DFT-r2SCAN run on AlRhSc2 (#216) finished: mean Bader basin volume V_Bader of Sc = 11.5 Å^3, mean Bader basin volume V_Bader of Rh = 28.6 Å^3, mean Bader basin volume V_Bader of Al = 16.5 Å^3
r²SCAN+rVV10 run on SnHgSe (#156) finished: Se 4p-band center vs. EF (occupied states) = -3.67 eV
DFT-r2SCAN run on Ca5Al2Sb (I4/mcm) finished: Fermi-level DOS including spin-orbit effects = 0.52 per eV per atom
DFT-r2SCAN run on Sn2Ca8Ge (#12) finished: 3d-projected local density of states at the Fermi level per eV per calcium atom = 0.46, 5s-projected local density of states at the Fermi level per eV per tin atom = 0.016, 5p-projected local density of states at the Fermi level per eV per tin atom = 0.22, 4s-projected local density of states at the Fermi level per eV per germanium atom = 0.015, 4p-projected local density of states at the Fermi level per eV per germanium atom = 0.24
DFT-r2SCAN run on Na3CrPu2Se6 (C2/m) finished: effective mass of electrons = 2.30 m_0
r²SCAN+rVV10 run on C14H12ClNO3 (#2) finished: electron DOS effective mass = 8.1 m_0, CB effective density of states at 300 K = 5.8e+20 cm^-3, energy separation to the next conduction band = 0.15 eV, effective mass of holes = 7.4 m_0, valence band DOS mass = 11 m_0, Nv at 300 K = 8.9e+20 cm^-3
DFT-r2SCAN run on Ga3AuHf3 (#12) finished: minimum Ga–Ga interatomic distance = 2.43 Å, Au–Ga nearest-neighbor distance = 2.50 Å, Hf–Ga nearest-neighbor distance = 2.77 Å
DFT-r2SCAN run on Sn4Zn3IrBa2 (#115) finished: interband imaginary permittivity ε″ at 0.5 eV = 60, interband imaginary permittivity ε″ at 0.75 eV = 41, interband imaginary permittivity ε″ at 1 eV = 36, interband imaginary permittivity ε″ at 1.25 eV = 18, interband imaginary permittivity ε″ at 1.5 eV = 17, interband imaginary permittivity ε″ at 2 eV = 17
DFT-r2SCAN run on AlNb4C2 (#63) finished: mean Bader effective charge QB of Nb = 1.00 e, mean Bader effective charge QB of Al = -0.25 e, mean Bader effective charge QB of C = -1.88 e
DFT-HSE06 run on GaBF4 (#62) finished: calculated bandgap energy = 6.14 eV
DFT-r2SCAN run on InNb5Ta4 (#123) finished: CIELAB lightness = 79, CIE a* = 2, color parameter b* = 6, colour coordinate C* (CIELAB) = 6
DFT-r2SCAN run on RhMgSr (#189) finished: Drude plasma frequency = 2.59 eV, vF,rms = 3.39 ×10⁵ m/s, ρλ = 26.5 ×10⁻¹⁶ Ω m², smallest principal plasma frequency = 2.51 eV, ωp,max = 2.73 eV, product of bulk resistivity and mean free path (ρ0λ) along the optimal axis = 25.8 ×10⁻¹⁶ Ω m²
DFT-r2SCAN run on PtPd2V2 (#65) finished: total magnetic moment per atom = 0.00 μ_B/atom
DFT-r2SCAN run on K2LiNbO4 (C2/m) finished: energy spacing of the two uppermost valence bands = 0.00 eV
r²SCAN+rVV10 run on HgCuSI (#33) finished: magnitude of the S quadrupole coupling constant = 16.7 MHz, highest pure quadrupole resonance frequency of sulfur = 8.52 MHz, Vzz(I) = -14.2 ×10²¹ V/m², asymmetry parameter η of the I EFG tensor = 0.83, magnitude of the I quadrupole coupling constant = 236 MHz, highest pure quadrupole resonance frequency of iodine = 64.3 MHz
DFT-r2SCAN run on CuCoSb (#129) finished: E_form = 0.06 eV per atom
DFT-r2SCAN run on ZrTiCr2Fe2 (Cm) finished: calculated bandgap energy = 0.00 eV
DFT-r2SCAN run on LaCuH4 (P21/m) finished: Vzz(La) = -1.84 ×10²¹ V/m², asymmetry parameter η of the La EFG tensor = 0.87, magnitude of the La quadrupole coupling constant = 9.18 MHz, highest pure quadrupole resonance frequency of lanthanum = 1.81 MHz, Vzz(Cu) = 2.64 ×10²¹ V/m², asymmetry parameter η of the Cu EFG tensor = 0.46
DFT-r2SCAN run on RhRuScY (#99) finished: bulk resistivity times mean free path along the axis where the product is largest = 11.8 ×10⁻¹⁶ Ω m²
r²SCAN+rVV10 run on Zn2Au2Ba3Sb4 (#164) finished: E_form = -0.85 eV per atom
DFT-r2SCAN run on Al3FeSi2 (#108) (remark: metallic, and in good metals electrons carry most of the heat) finished: carrier thermal conductivity at 300 K according to the Wiedemann–Franz law = 8.2 W m⁻¹ K⁻¹, bulk modulus divided by modulus of rigidity = 1.51, longitudinal wave speed cL = 8.00 km/s, transverse speed of sound = 4.75 km/s, Debye sound velocity vD = 5.26 km/s, Debye temp. = 645 K, minimum phonon thermal conductivity = 1.7 W m⁻¹ K⁻¹
r²SCAN+rVV10 run on BiYb2Cs2P (#99) finished: Vzz(Bi) = 18.2 ×10²¹ V/m², asymmetry parameter η of the Bi EFG tensor = 0.00, magnitude of the Bi quadrupole coupling constant = 185 MHz, highest pure quadrupole resonance frequency of bismuth = 30.9 MHz, Vzz(P) = 1.24 ×10²¹ V/m², asymmetry parameter η of the P EFG tensor = 0.00
DFT-HSE06 run on Y8CSe4S3 (#166) finished: calculated bandgap energy = 0.00 eV
DFT-r2SCAN run on Y3FeC4 (Immm) finished: mean Bader effective charge QB of Y = 1.69 e, mean Bader effective charge QB of Fe = 0.25 e, mean Bader effective charge QB of C = -1.33 e